- CdHg2Te3 (Cmc21): HLE17 (remark: doubtful: the gap is so narrow that the bands may be inverted) hole conductivity effective mass (directional harmonic mean) 0.086 m₀
- Mg2SeTe (P4/mmm): N12 hole conductivity effective mass (directional harmonic mean) 0.469 m₀, Hill shear modulus 37.40 GPa, modulus of elasticity (Hill average) 91.43 GPa, elastic stiffness coefficient c11 104.3 GPa, elastic stiffness coefficient c12 32.41 GPa